First-principles data

[r2SCAN+rVV10] Cs₁₂HfSiTe₂F₁₆ (P3̄m1): net magnetic moment = 0.00 μB per atom